DFT results

Compound & Space group & System & Method & Remark & Result & observed \\
\hline
β-Ga₂O₃ & - & point defect N_O, O site with Ga coordination number 3 and average bond distance 1.87 Å, supercell moment 0 μB for charge +1, 1 μB for charge 0 & r²SCAN & a lower electronic state was found; such values missed their lab check & relaxation energy (charge +1, from the geometry of charge 0) 1.44 eV; Huang Rhys factor (charge +1, from the geometry of charge 0) 20; effective phonon energy (charge +1, along the +1/0 configuration coordinate) 71 meV; effective phonon energy (charge 0, along the +1/0 configuration coordinate) 33 meV & - \\
bare Mo(110) & - & MoO2Cl2 adsorbed on a full inhibitor layer of butanoic acid (bound by nPrCOOH → C4H7O* + O* + ½ H2; 3.9 per nm²), 1.54 nm² cell & transition-state theory on optB88-vdW//r2SCAN+rVV10 & not checked against measurements; it binds more strongly between the inhibitors; the inhibitors move aside, over an unknown barrier; with estimated vibrations & Arrhenius activation energy of molecular desorption (400 °C) 1.05 eV; log10 of the rate constant of molecular desorption in s⁻¹ (250 °C) 8.1; log10 of the rate constant of molecular desorption in s⁻¹ (400 °C) 10.3; log10 of the rate constant of molecular desorption in s⁻¹ (550 °C) 11.7 & - \\
diamond cubic Si & No. 227 & nearest-neighbor Au_Si–N_Si pair, charge 0, spin 1, about C3v symmetry, nucleus: Si with 4 Si at 2.34 to 2.36 Å, 3.84 Å from the atom with the most spin, mean of 6 alike & HSE & the ground state is unsure; the isotropic part lacks core polarization & isotropic ²⁹Si hyperfine coupling a -8.07 MHz; axial ²⁹Si hyperfine coupling b (A∥ = a + 2b) -2.12 MHz & - \\
wurtzite-structure AlN containing 12.5 at.% calcium and 12.5 at.% hafnium relative to total cations & - & fully relaxed, single Al₃₆Ca₆Hf₆N₄₈ SQS & r²SCAN & the same calculation in r2SCAN+rVV10 missed its lab check & electromechanical coupling kt² 12.1 % & - \\
Zr₂Al₂O₇ (amorphous) & - & reaction Al-O + H2O → Al-OH + H-O of one molecule with one Al-O bond, for one 1.81 Å Al–O bond chosen for a low-energy transition state, attacked Al bonded to 5 O, leaving O bonded to 1 Al and 2 Zr at 101° and 125° to that bond & PBE0-D3(BJ) on r2SCAN+rVV10 geometries & a learned potential made the glass & calculated gap of the cell at Γ (before the molecule comes) 5.81 eV; calculated gap of the cell at Γ (with the molecule beside it, before it reacts) 5.77 eV & - \\
amorphous indium gallium zinc oxide with an atomic ratio of In:Ga:Zn = 2:2:1 & - & O atom (neighbours Ga at 1.78 Å (which has 4 O), In at 2.06 Å (5 O); 2.62 Å from the defect) at interstitial H (charge -1; as H on metal; nearest metals In at 1.8 Å, In at 1.9 Å, Ga at 2.7 Å, Ga at 3.2 Å and In at 3.4 Å) & HSE06 on r2SCAN geometries & such values missed their lab check; a learned potential made the glass; usually not the lowest form at this charge & quadrupole coupling C_Q of ¹⁷O 4.79 MHz; field-gradient asymmetry η 0.62 & - \\
Si0.5Ge0.5(100), with OH on each dimer's Si and H on its Ge, on alternate sides of the row & - & reaction OH* + aniline → NHPh* + H2O, 1.22 nm² supercell & r2SCAN+rVV10 & this method missed its lab check on barriers; one random arrangement of the alloy & activation barrier (from the adsorbed state) 1.53 eV; transition-state energy (relative to the separated reactants) 0.77 eV & - \\
initially bare TiN(100), then modified (N replaced by O: 8.4 per nm²) & - & recoil ejection of O from the surface, kick along the outward normal to the O atom, which has 5 O-Ti bonds to the surface and lies 0.18 Å below the highest atom, 0.71 nm² cell at 0 K, one trajectory after a recoil of 9.712 eV & r2SCAN molecular dynamics & - & rise of the O (at 5.03 fs) 0.54 Å; rise of the O (at 10.28 fs) 1.08 Å; rise of the O (at 15.07 fs) 1.52 Å; rise of the O (at 21.73 fs) 2.05 Å; rise of the O (at 29.98 fs) 2.58 Å; rise of the O (at 38.29 fs) 3.02 Å & - \\
bulk AlF3 & R-3c & etch reaction AlF3(s) + CH3SH(g) → AlF2(SCH3)(g) + HF(g) & RPBE//r2SCAN+rVV10 & only r2SCAN+rVV10 has a lab check's verdict & overall reaction energy per atom removed 2.49 eV & - \\
a-In-Ga-O (cation ratio In:Ga = 3:1) & - & O atom (bonded to 4 In; 3.80 Å from the defect) at an O vacancy (charge +2; the missing O was bonded to 4 In; nearest metals In at 2.4 Å, In at 2.5 Å, In at 2.6 Å, In at 3.1 Å and In at 3.2 Å) & LAK on r2SCAN geometries & such values missed their lab check; a learned potential made the glass; includes a lasting rearrangement of the glass & quadrupole coupling C_Q of ¹⁷O -1.52 MHz & - \\
gaseous bis(cyclopentadienyl)dihydridotungsten (WCp2H2) & - & C atom (bonded to H, 2 C and W; one of 10 alike), isolated molecular species & HSE06 ΔSCF on r2SCAN+rVV10 geometries & its lab check passed, but lacked some of these elements & core-level C 1s binding energy (from the vacuum level, calibrated to one measured line) 290.26 eV; core-level C 1s binding-energy shift (relative to C bonded to 4 H in gaseous CH4) -0.58 eV & - \\
gaseous GaCl3(OH2) & - & name: aquatrichlorogallium & ωB97M-V//ωB97X-D3(BJ) & - & Cl 3p share of the orbital emptied by vertical ionization 100 %; root-mean-square radius of the orbital emptied by vertical ionization 2.3 Å & - \\
Cl_Si substitution at the CSL Σ5 (310)[001] symmetric tilt boundary in CaF2-structured CoSi₂ & - & substitutional at a Si site 0.2 Å from the GB plane, one solute per 0.89 nm² & r²SCAN & not checked against measurements & segregation energy from a substitutional site in bulk CoSi2 (negative if bound) -0.81 eV & - \\
aqueous-phase Si–H scission by OH⁻ in the Si(SiH₃)(OH)₂-H cluster model of Si & - & 3 additional explicit water molecules, 1 M etchant, associative mechanism & ωB97M-V/SMD//B3LYP-D4 & this method missed its lab check & gas-phase electronic part of the Gibbs energy barrier at 25 °C 36.4 kJ/mol; continuum solvation part of the Gibbs energy barrier at 25 °C 4.5 kJ/mol; zero-point part of the Gibbs energy barrier at 25 °C -1.8 kJ/mol; thermal enthalpy part of the Gibbs energy barrier at 25 °C -2.8 kJ/mol; entropic (-TΔS) part of the Gibbs energy barrier at 25 °C 5.9 kJ/mol & - \\
Ag(110) substrate with a pseudomorphic Ti coating & - & - & r2SCAN+rVV10 & this method missed its lab check on wetting & energy per atom to add monolayer 1 from the unstrained bulk metal (negative if it wets) 0.94 eV; energy per atom to add monolayer 2 from the unstrained bulk metal 0.14 eV; energy per atom to add monolayer 3 from the unstrained bulk metal -0.26 eV; change in surface energy from the first monolayer, against the bulk metal 1.28 J/m²; binding energy per atom of the first monolayer against free atoms (positive if bound) 3.93 eV; energy per atom to bury the first monolayer under the substrate's top layer -0.43 eV & - \\
(2×2) phase of fcc-site O on Ir(111) at 1/4 ML coverage & - & O atom (in C10H10Co2O4; bonded to C; O-C 1.18 Å; one of 2 alike) of reacted dicobalt hexacarbonyl tert-butylacetylene (split into C10H10Co2O4 (on Ir), CO (on Ir and O) and CO2 (with O from the slab, with no bond to the surface)), areal coverage of 0.98 per square nanometer & PBEsol ΔSCF on r2SCAN+rVV10 geometries & its lab check passed, but had no case like this; other products may be lower & core-level O 1s binding energy (from the Fermi level, calibrated to one measured line) 530.60 eV & - \\
a-InGaZnO₄ (low density, 5.24 g/cc) & - & O atom (bonded to 1 In, 1 Ga and 1 Zn; 3.11 Å from the defect) at an O vacancy (charge 0; the missing O was bonded to 2 Ga and 2 Zn; nearest metals Ga at 1.5 Å, Ga at 1.6 Å, Zn at 2.5 Å, Zn at 3.3 Å and Zn at 3.6 Å) & HSE06 on r2SCAN geometries & such values missed their lab check; a learned potential made the glass & quadrupole coupling C_Q of ¹⁷O -5.90 MHz & - \\
BBB* ⟶ B2* + B* at the Ni-terminated (100) facet of δ-phase Ni₂Si (lattice constants b < a < c) & - & - & optB88-vdW//rev-vdW-DF2 & the same calculation in rev-vdW-DF2 missed its lab check; the saddle has no imaginary mode on a rigid slab; the surface itself rearranges & activation barrier from the adsorbed reactant 0.79 eV & - \\
wurtzite-structure GaN containing 4.17 at.% strontium and 4.17 at.% titanium relative to total cations & - & fully relaxed, single Ga₄₄Sr₂Ti₂N₄₈ SQS & r2SCAN+rVV10 & the same calculation in HSE06 missed its lab check & calculated band gap (counting any defect levels) 2.06 eV & - \\
clean Ru(0001) & - & tetrakis(dimethylamido)hafnium adsorbed on a full inhibitor layer of benzaldehyde (bound by benzaldehyde → C7H5O* + ½ H2; 2.5 per nm²), 1.57 nm² supercell & optB88-vdW//r2SCAN+rVV10 & not checked against measurements & molecular adsorption energy (negative if bound) -1.10 eV & - \\
the reaction Ti(CH3CH(CH3)O)* → Ti(CH3C(CH3)O)* + H* on Si-terminated C54-TiSi2(111) & - & - & RPBE//rev-vdW-DF2 & the barrier may be too low, as DFT didn't follow the whole path; the saddle is mainly another motion than the bond's breaking & activation barrier from the adsorbed reactant 1.38 eV & - \\
rutile cell of 8 TiO₂ formula units with 2 Ti replaced with Al and 1 O atom removed & - & lowest arrangement found, (110) film strained 50% of the way to the lattice of RuO2, space group Cm, the ideal rutile cell's axes a ≤ b, single domain at 0 K and fixed strain & DFT-LDA & the same calculation in r2SCAN+rVV10 missed its lab check; undoped rutile TiO2 comes out much too soft & mean static permittivity 52.3; static permittivity normal to the film 34.1; static permittivity along a 32.4; static permittivity along b 32.4; static permittivity along c 92.3 & - \\
gaseous GeMe2Et⁻ & - & singlet, anion of: ethyldimethylgermanium & ωB97X-D3(BJ) & - & zero-point energy 3.691 eV & - \\
AlB2-type HfB₂ & - & - & r2SCAN+rVV10//rev-vdW-DF2 & not checked against measurements & formation energy -1.10 eV per atom & formation enthalpy = -80 kcal/mol (298 K) \\